According to r2SCAN meta-GGA, In replacing Si (InSi) (next to 4 Hf and 4 Si) in monoclinic HfSi$_2$ (hafnium disilicide) [C2/c, monoclinic] (1 of 20 replaced) has an a of 3.685 Å, a cell length b of 14.67 Å, a cell length c of 3.656 Å, an avg. dopant–NN distance (8 neighbors) of 2.787 Å and a relative change in mean atomic volume of 1.722 %.
According to DFT (PBEsol), Co5Ga4Al [P4/mmm] has an a of 2.839 Å, a cell length c of 14.16 Å, a volumetric mass density of 8.741 g/cm3, a mean distance to the closest neighbouring atom of 2.454 Å and a shortest interatomic distance of 2.448 Å.